First-principles data

Hf3S5Te (space group R3) / PET-OMat-S+D3(BJ) (machine-learned potential) / ΔHf -1.55 eV/atom
trigonal MgScZr (space group P3m1) / PBEsol+SOC / cell volume per atom 22.8 A^3/atom